Computed values

| Compound | Symmetry | Case | Theory | Remark | Result | expt. |
|---|---|---|---|---|---|---|
| 2H-SiC | - | temperature: 300, grain: 20 | r²SCAN | - | r2SCAN-BTE phonon thermal conductivity at 300 K, maximised over all directions 501.82 W/m·K; average lattice thermal conductivity κL at 300 K without isotope scattering (Boltzmann transport equation, r2SCAN) 537.96 W/m·K; four-phonon contribution to the total scattering rate of heat-carrying phonons at 300 K (BTE, r2SCAN) 1.2 %; κ-weighted median phonon MFP (r2SCAN, BTE, 300 K) 953.8 nm; lattice contribution to the thermal conductivity along a at 300 K (Boltzmann transport, r2SCAN functional) 501.82 W/m·K; κL along b at 300 K (r2SCAN, phonon BTE) 501.82 W/m·K | SiC (hexagonal α, P63mc): thermal conductivity 490 W/(m K) (single crystal, in the basal plane, 298 K) |
| ThBiY2O4 | P4/mmm, #123 | - | r²SCAN, from the optical spectrum | - | free-carrier plasma frequency ωp 3.96 eV | - |
| GaZnSbTe | R3m, #160 | wavelength: 248 | HSE06 with independent particles | - | absorption coefficient α at λ = 248 nm from the HSE06 band structure 133.41 per μm; HSE06 high-frequency dielectric constant in the independent-particle approximation 9.47 | - |
| Zn5Au5Ca2 | Pmmm, #47 | - | r²SCAN | - | density 10.31 g/cc; formation energy ΔEcp relative to the most competing phases 17 meV/atom; cohesive energy 2.86 eV atom⁻¹; electronic DOS g(EF) 0.39 per eV per atom | - |
| Ta2Ca2O7 | Fd-3m, #227 | - | r²SCAN | - | net magnetic moment μ 0.00 μ_B/atom | - |
| InTe | P63/mmc, #194 | temperature: 300 | r²SCAN+rVV10 | - | r2SCAN-BTE phonon thermal conductivity at 300 K, maximised over all directions 7.70 W/m·K; average lattice thermal conductivity κL at 300 K without isotope scattering (Boltzmann transport equation, r2SCAN) 5.66 W/m·K; four-phonon contribution to the total scattering rate of heat-carrying phonons at 300 K (BTE, r2SCAN) 18.3 %; κ-weighted median phonon MFP (r2SCAN, BTE, 300 K) 104.5 nm; lattice contribution to the thermal conductivity along a at 300 K (Boltzmann transport, r2SCAN functional) 7.70 W/m·K; κL along b at 300 K (r2SCAN, phonon BTE) 7.70 W/m·K | InTe (I4/mcm): thermal conductivity 0.5 W/(m K) (300 K, lattice part, approximate) |
| ClF8P | Pcca, #54 | (010) surface plane | r²SCAN+rVV10 | - | ionization energy 10.41 eV | - |
| GaBa2N2 | I4/mmm, #139 | - | optB86b-vdW | - | atomic volume 22.1 Å3/atom | - |
| PdCu3Pb2O7 | P2/m, #10 | - | r²SCAN | - | computed VBM–CBM gap 0.44 eV | - |
| Zn5SeS4 | I-4m2, #119 | (001) surface plane | r²SCAN | - | γ_surf 0.71 J/m² | - |
| rock-salt SnSe | - | (210) surface plane | r²SCAN | - | γ_surf 0.14 J/m² | - |
| GaHf2CN5 | P-6m2, #187 | - | r²SCAN | - | net magnetic moment μ 0.00 μ_B/atom | - |
| In2ZnAg2S5 | Cm, #8 | - | r²SCAN | - | r2SCAN-BTE phonon thermal conductivity at 300 K, maximised over all directions 1.94 W/m·K; average lattice thermal conductivity κL at 300 K without isotope scattering (Boltzmann transport equation, r2SCAN) 1.43 W/m·K; four-phonon contribution to the total scattering rate of heat-carrying phonons at 300 K (BTE, r2SCAN) 29.0 %; κ-weighted median phonon MFP (r2SCAN, BTE, 300 K) 21.1 nm; lattice contribution to the thermal conductivity along a at 300 K (Boltzmann transport, r2SCAN functional) 1.26 W/m·K; κL along b at 300 K (r2SCAN, phonon BTE) 1.94 W/m·K | - |
| NbScO4 | I41md, #109 | - | r²SCAN | without LO-TO splitting | highest optical phonon frequency at Γ 822 1/cm | - |
| CaCO3 | C2, #5 | - | DD-r²SCANH | - | computed VBM–CBM gap 9.38 eV | - |
| ZrN | P63/mmc, #194 | spin-orbit: if heavy | phonons alone in r²SCAN, at 300 K | - | ρph(300 K) 47.29 μΩ·cm; conduction-electron mean free path at 300 K calculated with r2SCAN plus any correction for spin-orbit interaction 2.9 nm | ZrN (NaCl type, Fm-3m): resistivity 13.6 μΩ cm (298 K) |
| ZnCoS2 | P-4m2 | - | PBEsol | - | bulk modulus K 78 GPa | - |
| CaCu3V4O12 | R-3 | gap: HSE06, wavelength: 365, period: 100, width: 30, height: 150 | Meep, on r²SCAN+U | - | polarization extinction ratio (PER) of the wire grid at 365 nm 15.4 dB; TM transmittance of the wire-grid polarizer at 365 nm 72 % | - |
| NbV2Si | P42/mmc | - | r²SCAN | - | atomic volume 14.2 Å3/atom | - |
| Ge4S5 | Cmcm, #63 | - | r²SCAN+D4 | - | bulk modulus K 23 GPa | - |
| CaBaSi | Pnma, #62 | (101) surface plane | r²SCAN | - | ionization energy 2.34 eV | - |
| SnSb2 | P4/mmm | (100) surface | r²SCAN+rVV10 | - | work function φ 4.24 eV | - |
| KNaMgGeO4 | Pca21 | - | r²SCAN+rVV10 | - | net magnetic moment μ 0.00 μ_B/atom | - |
| NiFe2TaTi2As3 | I-4m2, #119 | - | r²SCAN | - | density 8.41 g/cc; formation energy ΔEcp relative to the most competing phases 21 meV/atom; cohesive energy 5.05 eV atom⁻¹ | - |
| TiSc2O5 | Cmc21, #36 | - | r²SCAN, of the electrons alone, at long wavelengths | - | birefringence 0.037; refraction index 2.096 | - |
| Al3CuRu | P3m1, #156 | - | r²SCAN | - | atomic volume 15.1 Å3/atom | - |
| Mg12Sc2N3 | R-3m, #166 | - | r²SCAN | - | net magnetic moment μ 0.00 μ_B/atom | - |
| MnZnO2 | I-42d, #122 | - | r²SCAN+U | - | E_f -1.82 eV atom⁻¹ | - |
| KInSb3P | Pnma | - | r²SCAN | - | density 4.62 g/cc; cohesive energy 2.66 eV atom⁻¹ | - |
| Nd2Cu2O5 | Pbam | - | r²SCAN+U | - | atomic volume 12.2 Å3/atom | - |
| Nb2HfO7 | C2/c, #15 | (010) surface plane | r²SCAN | - | γ_surf 1.08 J/m² | - |
| Bi4Co4Zr4ScNaTe2 | P3m1, #156 | - | r²SCAN | - | E_f -0.64 eV atom⁻¹ | - |